amorphous indium-zinc oxide (1:3 In:Zn), O atom (bonded to 1 In and 3 Zn; 3.63 Å from the defect) at interstitial H (charge +1; as a hydroxyl; nearest metals Zn at 2.4 Å, Zn at 2.5 Å, In at 2.6 Å, In at 2.9 Å and Zn at 2.9 Å) | HSE06 on r2SCAN geometries (remark: such values missed their lab check; a learned potential made the glass; includes a lasting rearrangement of the glass; the sign means little, as η is near 1) | electric quadrupole coupling constant C_Q of the O-17 nucleus: 3.50 MHz